Computed values

* tetragonal YSc2GaC (P4/mmm): HSEsol theoretical electronic band gap 0.00 eV
* monoclinic BaCaZnNSb (P2_1/m): hybrid DFT (HSE06) theoretical electronic band gap 0.96 eV
* orthorhombic Ti3MoGa2 (Cmmm), (100)-oriented surface, film 8.5 angstroms in thickness: TM theoretical electronic band gap 0.00 eV
* Ga2PBi (I-42d), (110) surface, 4.2 Å film: HISS theoretical electronic band gap 2.07 eV
* HfAlC2 (P4/mmm), (110) surface, 6.8 Å film: hybrid DFT (HSE06) theoretical electronic band gap 0.00 eV
* monoclinic Zr2Ti2N3 (C2/m), (110)-oriented surface, film 9.0 angstroms in thickness: HSE12 theoretical electronic band gap 0.00 eV
* Mn3Cu4Ge2, film, in (10-10) orientation,, ~12 Å thick, indexed on the ordered crystal's axes: hybrid DFT (HSE06) theoretical electronic band gap 0.00 eV
* SrLaAsS (R3m): SCAN+rVV10 theoretical electronic band gap 1.01 eV
* PdSnS (Pca21), (010) surface, 18.3 Å film: HISS (remark: doubtful: the k-points may have missed a band edge, or a crossing of bands) theoretical electronic band gap 0.16 eV
* rhombohedral La6RhCo (R-3), (10-10)-oriented surface, film 9.7 angstroms in thickness: hybrid DFT (HSE06) theoretical electronic band gap 0.00 eV
* cubic BeZn3S4 (P-43m): hybrid DFT (HSE06) theoretical electronic band gap 3.94 eV
* HgZn4Se3STe (Pm): PBE0 theoretical electronic band gap 0.78 eV
* tetragonal Y2ScIn2 (P4/mbm): DFT (r2SCAN) theoretical electronic band gap 0.00 eV
* orthorhombic LaPd2Au (Pmma), (001)-oriented surface, film 20.5 angstroms in thickness: SOGGA theoretical electronic band gap 0.00 eV
* monoclinic Mg2GeSiO6 (P2_1/c), (010)-oriented surface, film 10.1 angstroms in thickness: DFT (r2SCAN) theoretical electronic band gap 3.38 eV
* tetragonal RuRh4Al5 (P4/mmm): BEEF-vdW theoretical electronic band gap 0.00 eV